DFT results

Within HSE06+D3(BJ), a sheet of Zr3TaSe7Te (Cm) (1 layer) is found to have a density of states within about 0.2 eV of the Fermi level of 0.220 states/eV per atom.
Within N12, a slab cut parallel to the (11-20) plane of ScInAl (thickness ≈ 14 Å) is found to have a density of states within about 0.2 eV of the Fermi level of 0.542 states/eV per atom.
Within DFT-r2SCAN, the rhombohedral AuInSn<sub>2</sub>(11-20) surface (No. 160) (t<sub>film</sub> = 8.7 Å) (remark: doubtful) is found to have a density of states within about 0.2 eV of the Fermi level of 0.368 states/eV per atom.
the cubic MoMn<sub>2</sub>Ga(110) surface (No. 225) (t<sub>film</sub> = 4.1 Å) was studied in BEEF-vdW (remark: doubtful), where its density of states within about 0.2 eV of the Fermi level equals 1.014 states/eV per atom, its spin polarisation near the Fermi level equals -7.03 % and its largest spin moment on one atom equals 3.274 μB.
the hexagonal HfNi<sub>3</sub>Ge<sub>2</sub>(10-10) surface (No. 194) (t<sub>film</sub> = 3.5 Å) was studied in DFT-PBEsol, where its density of states within about 0.2 eV of the Fermi level equals 0.997 states/eV per atom.
Within HISS, the orthorhombic MnFe<sub>2</sub>Ni<sub>3</sub>(010) surface (No. 38) (t<sub>film</sub> = 6.9 Å) is found to have a density of states within about 0.2 eV of the Fermi level of 0.213 states/eV per atom, a spin polarisation near the Fermi level of 20.56 % and a largest spin moment on one atom of 4.253 μB.
Within DFT (LDA), the trigonal In<sub>2</sub>Sn<sub>7</sub>(10-10) surface (No. 162) (t<sub>film</sub> = 14.8 Å) is found to have a density of states within about 0.2 eV of the Fermi level of 0.455 states/eV per atom.
Within DFT-HSE06, tetragonal Y<sub>5</sub>InSe<sub>4</sub> (No. 87) is found to have a density of states within about 0.2 eV of the Fermi level of 0.301 states/eV per atom.
the hexagonal Mg<sub>3</sub>Pt<sub>2</sub>PdGa<sub>3</sub>(10-10) surface (No. 189) (t<sub>film</sub> = 18.1 Å) was studied in r²SCAN+D3(BJ)-ATM (remark: doubtful), where its density of states within about 0.2 eV of the Fermi level equals 0.330 states/eV per atom.
Within DFT-PBEsol, tetragonal Ti<sub>3</sub>MoRh<sub>2</sub> (No. 123) is found to have a density of states within about 0.2 eV of the Fermi level of 0.707 states/eV per atom, a shear modulus (Hill average) of 59.80 GPa, a Young's modulus (Hill average) of 163.2 GPa, an elastic constant C11 of 276.5 GPa, an elastic constant C12 of 195.7 GPa and an elastic constant C13 of 130.8 GPa.
The (100) surface of BaAgCuSb2 (P4/nmm) (7.1 Å film) was studied in DFT-PBEsol, where its density of states within about 0.2 eV of the Fermi level equals 0.443 states/eV per atom.
Within DFT-HSE06, the (110) surface of Pt3AuZn4 (P4/mmm) (6.0 Å film) (remark: doubtful) is found to have a density of states within about 0.2 eV of the Fermi level of 0.265 states/eV per atom.
the tetragonal Co<sub>3</sub>Pt<sub>5</sub>(110) surface (No. 123) (t<sub>film</sub> = 5.7 Å) was studied in HSEsol (remark: doubtful: the cells may be in different spin or electronic states, so their differences needn't come from the stated change), where its density of states within about 0.2 eV of the Fermi level equals 0.399 states/eV per atom, its spin polarisation near the Fermi level equals -21.96 % and its largest spin moment on one atom equals 2.539 μB.
Within DFT-HSE06, the (001) surface of NiAu6Cu5 (Immm) (6.0 Å film) is found to have a density of states within about 0.2 eV of the Fermi level of 0.346 states/eV per atom.
the monoclinic Sc<sub>6</sub>GeS<sub>5</sub>(010) surface (No. 12) (t<sub>film</sub> = 11.0 Å) was studied in HSE12s, where its density of states within about 0.2 eV of the Fermi level equals 0.395 states/eV per atom.
Within optB86b-vdW, Ir3Ge (I4/mcm) is found to have a density of states within about 0.2 eV of the Fermi level of 0.597 states/eV per atom.